| compound | symmetry | functional | E_form [eV/atom] |
|---|---|---|---|
| Pd₂NiGa | No. 123 | r²SCAN | -0.38 |
| ordered AlP₀.₂As₀.₄Sb₀.₄ | No. 119 | r²SCAN | -0.45 |
| ZrRuCoGe | No. 216 | r2SCAN-L | -0.44 |
| Y₂Ta₂Rh₃ | No. 166 | r²SCAN | -0.51 |